Computed values

When a Si vacancy near the interface of nitrided SiO2 on Si(110) (d = 8.4 Å into Si from interface 1, 4 bonded Si neighbours) is calculated with HSE06 (remark: one site in one model; shallow levels aren't counted), the most stable defect charge state with the Fermi energy at the top of the silicon valence band is 1 e and the equilibrium defect charge for the Fermi level at EC of Si is -2 e.